bare Si(100)-p(2×2) surface with asymmetric dimers, one impact of a neutral 25 eV Ar atom, incident along the normal, on a line that passes 1.31 Å from Si 0.7 Å below the top and 0.90 Å from Si 1.4 Å below the top, slab at 0 K | PBEsol on r2SCAN geometries (remark: not checked against measurements; one trajectory, not a mean) | lasting energy change (of the relaxed slab and whatever left it, at rest, over the untouched slab and the free projectile): 1.03 eV